{"compound": "AlAu(100) surface", "space_group": "I4/mcm", "system": "13.1 Å thick layer", "method": "PBEsol+D3(BJ)", "remark": "doubtful: it includes the strain energy of another functional's geometry", "surface energy per unit area [J m-2]": 1.0}
{"compound": "TiWC2(10-10) surface", "space_group": "P31m", "system": "14.8 Å thick layer", "method": "HSE06", "remark": "doubtful: it includes the strain energy of another functional's geometry", "surface energy per unit area [J m-2]": 1.6}